First-principles data

r2SCAN+U gives CsFeO4 (I41/a) a largest atomic moment of 3.77 μB, a magnetisation of 0.00 T and a lead of parallel spins over the best other order of -131 meV per magnetic atom. r2SCAN+rVV10 predicts that SeTe2V3 (Cmcm) has a largest atomic moment of 2.51 μB, a magnetisation of 0.00 T and a lead of parallel spins over the best other order of -145 meV per magnetic atom.